Formula & Space group & System & Theory & Remark & Weakest principal silicon-29 hyperfine coupling [MHz] & Median-magnitude eigenvalue of A(²⁹Si) [MHz] & ²⁹Si principal hyperfine coupling constant of largest magnitude [MHz] \\
\hline
diamond cubic Si & Fd-3m, cubic & S_Si–Pt_Si complex, charge +1, spin 1/2, about C1 symmetry, nucleus: Si with 4 Si at 2.35 to 2.37 Å, 5.92 Å from the atom with the most spin & DFT-HSE06 & the isotropic part lacks core polarization & -18.5 & -19.0 & -30.0 \\
4H-CSi & - & Mg_Si–As_Si complex, 4H polytype, charge +1, spin 1, on the hexagonal site of Si and the quasi-cubic site of Si, about Cs symmetry, nucleus: Si with 4 C at 1.85 to 1.88 Å, 1.85 Å from the atom with the most spin, mean of 2 alike & DFT-HSE06 & the isotropic part lacks core polarization & 13.6 & 14.5 & 15.1 \\